When VCo9Al2 in P4/mmm, No. 123 is calculated with r2SCAN meta-GGA (remark: doubtful), the cell length a is 3.566 Å and the c-axis lattice parameter is 10.69 Å. When ordered W0.75Mo0.25Mn2 in P3m1, No. 156 is calculated with r2SCAN meta-GGA, the cell length a is 4.676 Å and the c-axis lattice parameter is 7.684 Å. When As replacing Sb (next to 3 Al and 1 Ga) in ordered Ga0.25Al0.75Sb in Pmm2, No. 25 (1 in 16) is calculated with r2SCAN meta-GGA, the cell length a is 4.339 Å, the b is 8.678 Å, the c-axis lattice parameter is 6.135 Å, the ⟨dNN⟩ (dopant site, 4-fold coordination) is 2.510 Å and the change in cell volume per atom is -1.507 %. We ran r2SCAN meta-GGA on P substituting for Se (site 2 of 4) in Zn7S3Se4 in R3m (1 in 12) and found that its cell length a is 3.907 Å, its c-axis lattice parameter is 67.34 Å, its ⟨dNN⟩ (dopant site, 4-fold coordination) is 2.301 Å and its change in cell volume per atom is -0.701 %. When Sb replacing Se (site 1 of 3) in Be2Zn5S4Se3 in R3m, No. 160 (1 in 9) is calculated with r2SCAN meta-GGA, the cell length a is 3.795 Å, the c-axis lattice parameter is 66.03 Å, the ⟨dNN⟩ (dopant site, 4-fold coordination) is 2.477 Å and the change in cell volume per atom is 1.129 %. When L12 MnPd3 in Pm-3m is calculated with r2SCAN meta-GGA, the cell length a is 3.903 Å. When Si replacing Ge in Ti5Ge3 in P63/mcm, No. 193 (1 in 12) is calculated with r2SCAN meta-GGA, the cell length a is 7.539 Å, the c-axis lattice parameter is 5.192 Å, the ⟨dNN⟩ (dopant site, 11-fold coordination) is 2.731 Å and the change in cell volume per atom is -0.359 %. When Ta3Mo2 in I4/mmm, No. 139 is calculated with r2SCAN meta-GGA, the cell length a is 3.229 Å, the c-axis lattice parameter is 16.21 Å, the crystal density is 14.44 g/cm3, the average nearest-neighbor distance is 2.766 Å and the separation of the closest pair of atoms is 2.758 Å. When CoNiB in Fdd2, No. 43 is calculated with GGA-PBEsol, the cell length a is 7.862 Å, the b is 9.176 Å, the c-axis lattice parameter is 6.051 Å, the crystal density is 7.816 g/cm3, the average nearest-neighbor distance is 1.952 Å and the separation of the closest pair of atoms is 1.927 Å. We ran r2SCAN meta-GGA on CaCu2AsP in P3m1, No. 156 and found that its cell length a is 3.903 Å, its c-axis lattice parameter is 6.910 Å, its crystal density is 4.974 g/cm3, its average nearest-neighbor distance is 2.438 Å and its mean P–neighbor distance (4 nearest neighbors) is 2.329 Å. When Ba replacing Sr (16-fold site) in Sr2Pd5P2 in P4/mmm, No. 123 (1 in 8) is calculated with r2SCAN meta-GGA, the cell length a is 4.317 Å, the c-axis lattice parameter is 8.792 Å, the ⟨dNN⟩ (dopant site, 16-fold coordination) is 3.240 Å and the change in cell volume per atom is 1.455 %. We ran r2SCAN meta-GGA on AgFeF4 in Cmcm (remark: not the ground state) and found that its cell length a is 3.896 Å, its b is 11.24 Å and its c-axis lattice parameter is 7.510 Å. We ran r2SCAN meta-GGA on Ru replacing Ir in L10 VIr in P4/mmm, No. 123 (1 in 16) and found that its cell length a is 2.744 Å, its c-axis lattice parameter is 3.623 Å and its change in cell volume per atom is -0.043 %. When Cd replacing Cu in AgCu2O4 in C2/c, No. 15 (1 in 8) is calculated with r2SCAN meta-GGA, the cell length a is 7.785 Å, the b is 10.32 Å, the c-axis lattice parameter is 5.546 Å, the ⟨dNN⟩ (dopant site, 4-fold coordination) is 2.154 Å and the change in cell volume per atom is 2.875 %. When LaY4Se5 in R-3m is calculated with r2SCAN meta-GGA, the cell length a is 4.101 Å, the c-axis lattice parameter is 51.00 Å, the crystal density is 5.965 g/cm3, the average nearest-neighbor distance is 2.890 Å and the separation of the closest pair of atoms is 2.857 Å. When KHS in Cmcm is calculated with HSE06 hybrid DFT, the cell length a is 4.740 Å, the b is 7.034 Å and the c-axis lattice parameter is 8.382 Å. When PdTe in R3m is calculated with r2SCAN meta-GGA, the cell length a is 11.19 Å, the c-axis lattice parameter is 3.770 Å, the crystal density is 8.548 g/cm3, the average nearest-neighbor distance is 2.689 Å and the separation of the closest pair of atoms is 2.689 Å. When PdTe (kotulskite, nickeline type, P63/mmc) is measured, the density is 9.18 g/cm³. We ran HSE06 hybrid DFT on Rb2ReBr6 in Fm-3m, No. 225 (remark: not the ground state) and found that its cell length a is 10.74 Å, its crystal density is 4.489 g/cm3, its average nearest-neighbor distance is 2.801 Å and its separation of the closest pair of atoms is 2.515 Å. Experiment gives Rb2ReBr6 (Fm-3m) a = 10.49 Å (K2PtCl6 type, X-ray powder diffraction). We ran r2SCAN meta-GGA on BaRuIrAs2 in I-4m2, No. 119 and found that its cell length a is 4.118 Å, its c-axis lattice parameter is 12.73 Å, its crystal density is 8.931 g/cm3, its average nearest-neighbor distance is 2.641 Å and its mean Ru–neighbor distance (4 nearest neighbors) is 2.434 Å. We ran GGA-PBEsol on Ti replacing Mn (site 1 of 2) in Mn3Co4Si in I4/mmm, No. 139 (1 in 12) and found that its cell length a is 3.969 Å, its c-axis lattice parameter is 11.21 Å, its ⟨dNN⟩ (dopant site, 8-fold coordination) is 2.435 Å and its change in cell volume per atom is 0.965 %. We ran r2SCAN meta-GGA on Cd substituting for Au in Y3Ru2Au in P4/mmm (1 in 4) and found that its cell length a is 3.432 Å, its c-axis lattice parameter is 10.65 Å, its ⟨dNN⟩ (dopant site, 14-fold coordination) is 3.290 Å and its change in cell volume per atom is 0.947 %. When Sr2SnO4 in Pbam, No. 55 is calculated with r2SCAN meta-GGA, the cell length a is 6.089 Å, the b is 10.10 Å and the c-axis lattice parameter is 3.372 Å. We ran r2SCAN meta-GGA on Zr replacing Sc (14-fold site) in Sc4RuInGa2 in R-3m, No. 166 (1 in 16) and found that its cell length a is 4.756 Å, its c-axis lattice parameter is 23.19 Å, its ⟨dNN⟩ (dopant site, 14-fold coordination) is 3.064 Å and its change in cell volume per atom is 0.269 %. We ran r2SCAN meta-GGA on Pt substituting for Au in NiAu2 in I4/mmm (1 in 18) and found that its cell length a is 2.873 Å, its c-axis lattice parameter is 11.01 Å, its ⟨dNN⟩ (dopant site, 12-fold coordination) is 2.798 Å and its change in cell volume per atom is 0.041 %.